First-principles data

With binary-encounter-Bethe (BEB) theory on G0W0 levels//ωB97X-D3(BJ), we obtain for gaseous Zn(OSiH3) (name: (siloxo)zinc) (remark: not checked against measurements) an electron energy at the ionization cross section maximum of 80 eV.
With binary-encounter-Bethe (BEB) theory on G0W0 levels//ωB97X-D3(BJ), we obtain for gaseous AlCpCl2 (name: dichloro(cyclopentadienyl)aluminium) (remark: not checked against measurements) an electron energy at the ionization cross section maximum of 69 eV.
With binary-encounter-Bethe (BEB) theory on G0W0 levels//ωB97X-D3(BJ), we obtain for gaseous PHCl (name: chlorohydridophosphorus) (remark: not checked against measurements) an electron energy at the ionization cross section maximum of 62 eV.
With binary-encounter-Bethe (BEB) theory on G0W0 levels//ωB97X-D3(BJ), we obtain for gaseous AlMePh (name: methyl(phenyl)aluminium) (remark: not checked against measurements) an electron energy at the ionization cross section maximum of 66 eV.
Calculations on gaseous AlF3(C2H4) (name: (ethylene)trifluoroaluminium) with binary-encounter-Bethe (BEB) theory on G0W0 levels//ωB97X-D3(BJ) (remark: not checked against measurements) yield an electron energy at the ionization cross section maximum of 96 eV.
Calculations on gaseous InMe3 (name: trimethylindium (TMIn)) with binary-encounter-Bethe (BEB) theory on G0W0 levels//ωB97X-D3(BJ) (remark: not checked against measurements) yield an electron energy at the ionization cross section maximum of 72 eV.
With binary-encounter-Bethe (BEB) theory on G0W0 levels//ωB97X-D3(BJ), we obtain for gaseous SnCl2(thf) (name: dichloro(tetrahydrofuran)tin) (remark: not checked against measurements) an electron energy at the ionization cross section maximum of 69 eV.